DFT results

Hf2ZrCo3 [P4/mmm], (110) surface, 6.6 Å film by DFT (PBEsol) -> E_vac − EF 4.04 eV
Y8RuCu2, slab model of the (110) surface, about 10 Å thick, orientation given in the ordered crystal's axes, with lanthanum in place of the outermost yttrium by r2SCAN meta-GGA (remark: doubtful) -> E_vac − EF 2.89 eV
(010)-oriented AuAsTe4 surface [C2/m], 8.4 Å thin film by r2SCAN meta-GGA -> E_vac − EF 4.42 eV
(100)-oriented Al3PAsSb surface [C2221], 8.7 Å thin film by DFT-LDA -> E_vac − EF 4.70 eV
(11-20)-oriented TiNbMo surface [P3m1], 11.2 Å thin film by DFT (PBEsol) -> E_vac − EF 4.55 eV
(001)-oriented YPdGa surface [Pnma], 11.3 Å thin film by r2SCAN+SOC -> E_vac − EF 3.14 eV
Sc2RuCo [Fm-3m], (110) surface, 6.6 Å film by HSE12s -> E_vac − EF 4.06 eV
FeCo2B [Pnma], (010) surface, 6.5 Å film by r2SCAN meta-GGA -> E_vac − EF 4.11 eV